compound; symmetry; case; functional; remark; result
process e⁻ + Nb(C(CH3)3)F₄(g) → NbF₄⁺(g) + C(CH3)3(g) + 2 e⁻; -; -; B2GP-PLYP-D3(BJ)//ωB97X-D3(BJ); not checked against measurements; minimum energy thermochemically required for the reaction at 0 K 10.28 eV
monoclinic HfO2; P21/c; W on Hf's site next to interstitial H, net spin 1 μB at charge 0 and 2 μB at charge -1; DD-r²SCAN; such values missed their lab check; "photon energy of vertical emission on electron capture at charge 0, if radiative 0.27 eV; vertical excitation energy from the defect level to the CBM, initial charge state -1 2.95 eV"
AlN (aluminium nitride); -; Fe incorporated on the Al sublattice (Fe_{Al}), net spin 5 μB at charge 0 and 4 μB at charge -1; DD-r²SCAN; such values missed their lab check; "photon energy of vertical emission on electron capture at charge 0, if radiative 1.98 eV; vertical excitation energy from the defect level to the CBM, initial charge state -1 3.45 eV; vertical emission energy for radiative capture of a hole by the defect in charge state -1 3.20 eV; vertical excitation energy from the VBM to the defect level, initial charge state 0 4.66 eV"
aqueous cleavage of the Si-O bond of SiF-O at a corner of the cube Si8O12, whose other corners bear H (a cluster model of SiO2) by water; -; 3 further explicit waters, in pure water, associative path; ωB97M-V/SMD//B3LYP-D4; "this method missed its lab check; the change with temperature is unreliable"; "effective activation Gibbs energy at 80 °C (maximum rise above the lowest preceding minimum, reactants included) 73.5 kJ mol⁻¹; log10 of the Eyring rate constant per bond (s⁻¹) in pure water at 80 °C 2.0; effective activation Gibbs energy at 160 °C (maximum rise above the lowest preceding minimum, reactants included) 85.6 kJ mol⁻¹; log10 of the Eyring rate constant per bond (s⁻¹) in pure water at 160 °C 2.6"
gas-phase reaction Sn(CH₃)₂F₂ + HF → Sn(CH₃)F₃ + CH₄; -; -; transition-state theory with Eckart tunneling on ωB97M-V//ωB97X-D3(BJ); this method missed its lab check on rates; "log₁₀ reaction probability per collision (100 °C, high-pressure limit) -17.2; log₁₀ reaction probability per collision (200 °C, high-pressure limit) -14.5; log₁₀ reaction probability per collision (300 °C, high-pressure limit) -12.6; log₁₀ reaction probability per collision (400 °C, high-pressure limit) -11.3"
bare rutile TiO2(110); -; ordered monolayer of the amine C12H27N (R-NH2 → RNH2*, R = dodecyl), 2.61 molecules per nm², 1 per cell; rev-vdW-DF2; "this kind of calculation missed its lab check; sensitive to the slab's thickness; such tilts were far too large"; inclination of the molecular tails to the surface normal 63 °
solid Fe(C5H4Cl)2 (C5H4Cl has SMILES Clc1cc[cH-]c1); -; molecular crystal, space group C2/c, 2 formula units per primitive cell; PBE0-D4//rev-vdW-DF2; the same calculation in rev-vdW-DF2 missed its lab check on differences between like compounds; "electronic sublimation energy (no vibrational corrections) 88.7 kJ mol⁻¹; subl. enthalpy (298 K) 83.2 kJ mol⁻¹; D4 contribution to ΔE_sub (static) 96.3 kJ mol⁻¹"
GaAs (gallium(III) arsenide); F4̄3m, No. 216; Fe_Ga at the Ga core of the Lomer edge dislocation, Burgers vector 1/2⟨110⟩, line along ⟨110⟩, glide plane (001), core structure: 5/7 ring, one defect per 16.0 Å of line; r2SCAN meta-GGA; "not checked against measurements; the crystal between the cell's cores is strongly sheared"; bulk defect level (0/-1) above Ev 0.48 eV
breaking of the Si-N bond by HF₂⁻(aq) in SiN_x modeled as the cluster Si(OH)₃-NH₂; -; no further explicit waters, etchant at 1 mol/L, associative path; ωB97M-V/SMD//B3LYP-D4; "this method missed its lab check; with so few waters the separated reactants lie too high, so the etchant seems too reactive"; "electronic energy of the reactant complex relative to the isolated reactants -45.8 kJ mol⁻¹; electronic energy of TS1 (Si–F bond formation) relative to the isolated reactants -10.0 kJ mol⁻¹; electronic energy of INT1 (adduct) relative to the isolated reactants -38.4 kJ mol⁻¹; electronic energy of the hydrogen-transfer transition state (TS2) referenced to the infinitely separated reactants -7.3 kJ mol⁻¹; electronic energy of the addition intermediate Int2 relative to the separated-reactant asymptote -79.8 kJ mol⁻¹; electronic energy change from the separated reactants to transition state 3 (Si-N bond dissociation) -56.8 kJ mol⁻¹"
monoclinic zirconium oxide; -; N–N complex (N_{O}–N_{O}), charge -1, spin 1/2, on the O site with 4 Zr at a mean 2.21 Å and the O site with 4 Zr at a mean 2.21 Å, about Ci symmetry, nucleus: O with 3 Zr at 2.05 to 2.17 Å, 3.01 Å from the atom with the most spin, mean of 2 alike; r²SCAN on HSE06 geometries; this charge is never the stable one; "CQ(¹⁷O) -0.52 MHz; Voronoi spin population of the atom 0.013 electrons"
adsorbed Ag monomer at a type-B step (triangular microfacet) on Pd(111); -; -; transition-state theory on PBEsol; "the same calculation in r2SCAN+rVV10 missed its lab check on barriers; the program warned about an electronic state"; "interlayer mass-transport rate per path, hopping mechanism, downward, at 25 °C 1200 s⁻¹; interlayer mass-transport rate per path, hopping mechanism, downward, at 100 °C 82000 s⁻¹; interlayer mass-transport rate per path, hopping mechanism, downward, at 250 °C 1e+07 s⁻¹; interlayer mass-transport rate per path, hopping mechanism, downward, at 400 °C 1.4e+08 s⁻¹"
ordered Ga₀.₂₅Al₀.₇₅P; P4̄3m, No. 215; Zr incorporated on the Ga sublattice (Zr_{Ga}), an ordered alloy; HSE06 hybrid DFT; -; "nearest-neighbour Zr–P distance, charge state +1 2.51 Å; Zr displacement from the ideal lattice site, charge state +1 0.02 Å"
Ta at the coincidence interface of Ru(0001) with N-terminated wurtzite AlN(000-1); -; substituting on the most compressed Ru site, one solute atom per 0.76 nm², matched at 4:3 surface cells, rotated by 30°, AlN strained by 0.5% and 0.5%; r2SCAN meta-GGA; "not checked against measurements; an idealized interface, with no sites tried inside the AlN"; solute segregation energy, referenced to a substitutional site in bulk Ru (negative values favour segregation) -0.13 eV
InP (indium(III) phosphide); -; In antisite on the P site (In_{P}), charge +2, spin 1, about C3v symmetry, nucleus: In with 3 P at 2.52 to 2.55 Å and 1 In at 2.85 Å, 2.85 Å from the atom with the most spin, mean of 3 alike; HSE06 hybrid DFT; "the ground state is unsure; the isotropic part lacks core polarization"; "A_iso(¹¹⁵In) 59.6 MHz; axial hyperfine parameter b for indium-115 (with A∥ = a + 2b) 45.3 MHz"
tetragonal SrTiO3; I4/mcm; Rh on Ti's site, charge 0, spin 1/2, about C1 symmetry, nucleus: Sr with 12 O at 2.64 to 2.88 Å, 3.36 Å from the atom with the most spin; HSE06 hybrid DFT; "some of the distortion may be the host's own; the isotropic part lacks core polarization"; "⁸⁷Sr A-tensor principal component with the smallest absolute value -0.27 MHz; intermediate-magnitude principal value of the ⁸⁷Sr hyperfine tensor -0.36 MHz; ⁸⁷Sr principal hyperfine coupling constant of largest magnitude -0.90 MHz"
outward diffusion of N at the ferromagnetic Co(0001) surface; -; the most weakly bound atom of an adsorbed layer of 10.5 N atoms/nm² (5 per cell), with the others left on the surface, from its most stable site up to 2.15 Å deep to that on the surface; BEEF-vdW + harmonic transition-state theory on rescaled rev-vdW-DF2 geometries and vibrations; "not checked against measurements; metastable, as a structure with another adatom moved lies lower; a lower route may have been missed"; "log₁₀(k/s⁻¹) at 200 °C 2.7; log₁₀(k/s⁻¹) at 300 °C 4.5; log₁₀(k/s⁻¹) at 400 °C 5.7"